Simulation summary

| Compound | Space group | Method | Remark | Result |
|---|---|---|---|---|
| TaVSe5 | Pm | DFT (PBEsol) | - | mean first-shell distance ⟨R⟩ for the Se site 2.575 Å |
| HfNbSi₄Ti₂ | No. 47 | WC | doubtful: it includes the strain energy of another functional's geometry | E_form -0.52 eV per atom |